DFT results

We ran r²SCAN+rVV10 on an N atom (in C4H12NSi; bonded to 2 C and Si, and to Ti of the surface) of the adsorbed product of the step SiH2(NEt2)2 → SiH2(NEt2)* + NEt2* on clean TiN(100) surface (0.86 nm⁻² coverage) (remark: the program warned about the relaxation's electronic state; the product may have lower forms) and found that its N-C bond distance is 1.48 Å, its N-Si bond distance is 1.75 Å, its bond length between adsorbate N and surface Ti is 2.53 Å and its vertical distance above the highest heavy atom of the adsorbate-free surface is 2.4 Å.
When As on Si's site next to interstitial N in 4H-SiC (P63mc) (4H polytype, charge 0, C1 symmetry) is calculated with HSE06 at r²SCAN's lattice, the nitrogen–carbon bond distance in the defect center is 1.409 Å.
We ran r²SCAN+rVV10 on an N atom (bonded to 2 C and Sn, and to Hf of the surface; one of 2 alike) of intact adsorbed Sn(NMe2)4 on bare monoclinic HfO2(-111) (coverage 0.76 per nm²) and found that its N-C bond distance is 1.47 Å, its N-Sn bond distance is 2.16 Å, its bond length between adsorbate N and surface Hf is 2.28 Å and its vertical distance above the highest heavy atom of the adsorbate-free surface is 1.4 Å.
We ran r²SCAN+rVV10 on an N atom (in C16H40N4Ta, which has no bond to the surface; bonded to 2 C and Ta; one of 2 alike) of reacted Ta(NtBu)(NEt2)3 (turned into C16H40N4Ta (with H from the slab, with no bond to the surface)) on β-Si<sub>3</sub>N<sub>4</sub> (0001) with surface densities of 6.0 nm⁻² for OH and 6.0 nm⁻² for NH (0.67 nm⁻² coverage) (remark: the surface is metastable, as it has a lower form; other products may be lower) and found that its N-C bond distance is 1.47 Å, its N-Ta bond distance is 1.99 Å and its vertical distance above the highest heavy atom of the adsorbate-free surface is 4.1 Å.